r2SCAN run on triclinic FeGe3 (space group P-1) finished: density = 7.17 g/cm³, energy above competing phases = 277 meV/atom, cohesive energy = 3.82 eV/atom, states at Fermi level = 0.24 per eV per atom
r2SCAN run on LuNi2Si2 (space group I4/mmm) finished: density = 8.12 g/cm³, energy above competing phases = -56 meV/atom, cohesive energy = 5.44 eV/atom, states at Fermi level = 0.59 per eV per atom
r2SCAN run on trigonal Sc2HfN3 (space group P-3m1) finished: density = 7.52 g/cm³, energy above competing phases = 13 meV/atom, cohesive energy = 6.95 eV/atom, states at Fermi level = 0.17 per eV per atom
r2SCAN run on rhombohedral LiLaSe2 (space group R-3m) finished: density = 4.83 g/cm³, energy above competing phases = 31 meV/atom, cohesive energy = 4.62 eV/atom